| Compound | Symmetry | Case | Functional | Remark | Isotropic hyperfine coupling constant of ¹⁷⁷Hf [MHz] | ¹⁷⁷Hf dipolar HFC A_dip (A∥ = A_iso + 2A_dip) [MHz] |
|---|---|---|---|---|---|---|
| monoclinic HfO2 | P21/c | defect pair of interstitial Cu and Mg at the Hf position, charge 0, spin 1/2, about C1 symmetry, nucleus: Hf with 7 O at 2.07 to 2.22 Å and 1 Cu at 2.65 Å, 2.65 Å from the atom with the most spin | PBEsol on HSE06 geometries | hardly checked against measurements for such a metal; the isotropic part lacks core polarization | -4.82 | -0.21 |
| HfZrO4 | Pc | Cr at the Hf position, polar orthorhombic phase, Hf and Zr in alternate (001) planes, charge -2, spin 2, about C1 symmetry, nucleus: Hf with 7 O at 2.04 to 2.29 Å, 3.69 Å from the atom with the most spin | HSE06 | hardly checked against measurements for such a metal; the isotropic part lacks core polarization | 0.87 | 0.08 |